We ran DFT-LDA on a (100)-oriented tetragonal CoNi2Si6 surface [I4/mmm] (3.8 Å thick film) (remark: doubtful: it includes the strain energy of another functional's geometry) and found that its surface energy γ is 1.77 J/m2.
When a (110)-oriented cubic RbBr surface [Pm-3m] (16.8 Å thick film) is calculated with RPBE (remark: doubtful: it includes the strain energy of another functional's geometry), the surface energy γ is 0.02 J/m2.
When a (11-20)-oriented hexagonal TiCu surface [P-6m2] (8.1 Å thick film) is calculated with DFT (PBEsol) (remark: doubtful: it includes the strain energy of another functional's geometry), the surface energy γ is 1.71 J/m2.
When a (100)-oriented orthorhombic PtGe surface (8.7 Å thick film) is calculated with PET-OMat-S (machine-learned potential), the surface energy γ is 1.14 J/m2.
We ran PET-OMAD-S (machine-learned potential) on a (100)-oriented FeB-type ZrSi surface (10.4 Å thick film) and found that its surface energy γ is 2.37 J/m2.
When a (010)-oriented orthorhombic BaAg2SnS4 surface [I222] (7.1 Å thick film) is calculated with r2SCAN meta-GGA, the surface energy γ is 0.27 J/m2.
We ran DFT (PBE) on the (11-20) surface of LaAgO2 [R-3m] (7.7 Å film) and found that its surface energy γ is 0.63 J/m2.
When a (010)-oriented arsenopyrite FeAsS surface (14.0 Å thick film) is calculated with r2SCAN+rVV10 (remark: doubtful: it includes the strain energy of another functional's geometry), the surface energy γ is 1.59 J/m2.
When the (001) surface of Ta [Im-3m] (11.5 Å film) is calculated with r2SCAN meta-GGA (remark: doubtful: it includes the strain energy of another functional's geometry), the surface energy γ is 2.68 J/m2. When Ta (Im-3m) is measured, the mean surface energy is 2.5 J/m² (at the melting point).
We ran PET-OMat-S (machine-learned potential) on the (110) surface of NiSi2 [Fm-3m] (3.8 Å film) and found that its surface energy γ is 1.18 J/m2.
When a (110)-oriented tetragonal SrCaSbI surface [P4/mmm] (9.9 Å thick film) is calculated with PBE+D4, the surface energy γ is 0.38 J/m2.
When a (110)-oriented cubic NbO surface [Pm-3m] (10.9 Å thick film) is calculated with DFT (PBEsol), the surface energy γ is 2.40 J/m2.